## K2Cu2Si3C (I4mm)
HSE06 hybrid DFT results
remark: doubtful: the cell and its end members may not have kept one structure
energy of mixing from KCuC2 and KCuSi2 in the P4/mmm structure: 156.3 meV/atom